First-principles data

## bixbyite indium(III) oxide, H_i-V_O associate, q = +1
DFT (r2SCAN) results
remark: the H fills the vacancy
Bader charge of one In atom 2.1 Å from the defect center: 1.84 e
Bader charge of one In atom 2.2 Å from the defect center: 1.86 e
2-atom average of the In net atomic charge (Bader) at 2.4 Å from the defect center: 1.88 e
Bader charge of one O atom 2.7 Å from the defect center: -1.27 e
4-atom average of the O net atomic charge (Bader) at 2.8 Å from the defect center: -1.27 e
3-atom average of the O net atomic charge (Bader) at 3.2 Å from the defect center: -1.28 e